{"formula": "FeTbSi2", "sg": "Cmcm", "xc": "GGA-PBE", "bulk modulus [GPa]": 123}
{"formula": "YCr2Si2C", "sg": "P4/mmm", "case": "no spin", "xc": "r²SCAN", "bulk modulus [GPa]": 182}
{"formula": "Mn2H", "sg": "P-3m1", "xc": "GGA-PBE", "bulk modulus [GPa]": 275}
{"formula": "Heusler InTiCu2", "sg": "Fm-3m", "xc": "GGA-PBE", "bulk modulus [GPa]": 120}
{"formula": "Al4CuCoV", "sg": "P4/mmm", "xc": "r²SCAN", "bulk modulus [GPa]": 134}
{"formula": "Rh2LaP2", "sg": "P4/nmm", "xc": "r²SCAN", "bulk modulus [GPa]": 162}
{"formula": "In2CuZr6", "sg": "P-62m", "xc": "r²SCAN", "bulk modulus [GPa]": 106}
{"formula": "H2TeO4", "sg": "P21/c", "xc": "r2SCAN+rVV10", "bulk modulus [GPa]": 69}